Compound; Case; Theory; Remark; Result
V_O defect in amorphous In-Ga-Zn oxide, In/Ga/Zn = 2/3/1; model 7 (174 atoms/cell); DD-PBE0; "a learned potential made the glass; not checked against measurements; a lower path may be missing"; migration energy for long-range transport measured from the global-minimum site, charge state +2 1.69 eV
H at an interstitial site in low-density amorphous InGaZnO₄, ρ = 5.53 g cm⁻³; model 5 (168 atoms/cell); HSE06; "a learned potential made the glass; the activation energy is too high, to judge by measurements"; migration energy for long-range transport measured from the global-minimum site, charge state +1 1.53 eV
an O vacancy in amorphous In-Ga-Zn oxide (In:Ga:Zn = 1:3:6); 154-atom sample no. 6; HISS; "a learned potential made the glass; not checked against measurements; corrected for the glass's own relaxation"; migration energy for long-range transport measured from the global-minimum site, charge state +2 1.38 eV
H interstitial in amorphous In-Ga-Zn-O (In:Ga:Zn = 3:1:2); model 3 (168 atoms/cell); r2SCAN; "a learned potential made the glass; the activation energy is too high, to judge by measurements; corrected for the glass's own relaxation"; migration energy for long-range transport measured from the global-minimum site, charge state +1 1.35 eV
H interstitial in amorphous In-Ga-Zn-O (In:Ga:Zn = 3:1:1); model 4 (168 atoms/cell); DD-PBE0; "a learned potential made the glass; the activation energy is too high, to judge by measurements"; migration energy for long-range transport measured from the global-minimum site, charge state +1 1.10 eV
H interstitial in amorphous In-Ga-Zn-O (In:Ga:Zn = 5:1:6); model 6 (162 atoms/cell); DD-PBE0; "a learned potential made the glass; the activation energy is too high, to judge by measurements"; migration energy for long-range transport measured from the global-minimum site, charge state +1 1.23 eV
interstitial H in amorphous In-Ga-Zn oxide (In:Ga:Zn = 3:2:1); 174-atom sample no. 4; HSE06 (relaxed in HSE06); "a learned potential made the glass; the activation energy is too high, to judge by measurements"; migration energy for long-range transport measured from the global-minimum site, charge state +1 1.30 eV
missing oxygen atom in amorphous In-Ga oxide with an In-to-Ga atomic ratio of 1:5; model 3 (180 atoms/cell); HSE06 (relaxed in HSE06); "a learned potential made the glass; not checked against measurements; corrected for the glass's own relaxation"; migration energy for long-range transport measured from the global-minimum site, charge state +2 1.85 eV
hydrogen interstitial defect in a-In-Zn-O, In/Zn = 2/1; average over samples; HSE06 (relaxed in HSE06); "a learned potential made the glass; the activation energy is too high, to judge by measurements"; migration energy for long-range transport measured from the global-minimum site, charge state +1 1.38 eV
interstitial H in amorphous In-Ga-Zn oxide (In:Ga:Zn = 1:1:4); 156-atom sample no. 2; HSE06; "a learned potential made the glass; the activation energy is too high, to judge by measurements"; migration energy for long-range transport measured from the global-minimum site, charge state +1 1.39 eV
an O vacancy in amorphous In-Ga-Zn oxide (In:Ga:Zn = 4:1:1); 174-atom sample no. 1; HISS; "a learned potential made the glass; not checked against measurements; the highest saddle's energy is only estimated"; migration energy for long-range transport measured from the global-minimum site, charge state +2 1.79 eV
hydrogen interstitial defect in a-Ga-Zn-O, Ga/Zn = 2/1; model 8 (168 atoms/cell); HSE06; "a learned potential made the glass; the activation energy is too high, to judge by measurements"; migration energy for long-range transport measured from the global-minimum site, charge state +1 1.38 eV